Q: What does PBEsol+D3 give for the neutral v(Zn) defect (site 3 of 6) in MgZn6O7 in R3m (42-atom cell, from the pure elements) (remark: doubtful: it includes the strain energy of another functional's geometry)?
A: The E_f is 6.38 eV.

Q: What does PET-OMat-S (machine-learned potential) give for a neutral Zr vacancy in Zr4Ru in I4/m (25-atom cell, Ru-rich)?
A: The E_f is 2.03 eV.